Simulation summary

Task: estimate the r2SCAN result for monoclinic Zr₃SiGe₂O₁₂ [P2] (remark: doubtful: it includes the strain energy of another functional's geometry).
Answer: formation energy per atom -2.80 eV atom⁻¹

Task: estimate the optB88-vdW result for trigonal WTaS₃Se [P3m1] (remark: doubtful: it includes the strain energy of another functional's geometry).
Answer: formation energy per atom -1.03 eV atom⁻¹

Q: What does r2SCAN give for orthorhombic Mg₅SSe₂Te₂ [Imm2]?
A: The formation energy per atom is -1.31 eV atom⁻¹.

Q: What does PET-OMAD-S (machine-learned potential) give for trigonal AlInPAs [P3m1]?
A: The formation energy per atom is -0.31 eV atom⁻¹.

Task: estimate the PBEsol result for PbPt3S4 [Pmmm] (remark: doubtful: it includes the strain energy of another functional's geometry).
Answer: formation energy per atom -0.33 eV atom⁻¹

Task: estimate the PET-MAD-S 1.6 (machine-learned potential) result for MoSbBr [P-6m2] (remark: doubtful: it includes the strain energy of another functional's geometry).
Answer: formation energy per atom 0.07 eV atom⁻¹

Q: What does optB88-vdW give for monoclinic niobium molybdenum selenide NbMo₃Se₈ [Pm] (remark: doubtful: it includes the strain energy of another functional's geometry)?
A: The formation energy per atom is -0.59 eV atom⁻¹.

Task: estimate the PBEsol result for rhombohedral Hf₃Si₃N₈ [R3̄m].
Answer: formation energy per atom -1.20 eV atom⁻¹